Simulation summary

Calculations on W substituting for Ru in RuB2 (Pmmn) (1 in 8) with r2SCAN+D3(BJ) yield a substitution energy of -0.19 eV.